Calculated properties

CuCsS in Cmcm was studied in r²SCAN+rVV10, where its E_f equals -0.8 eV per atom.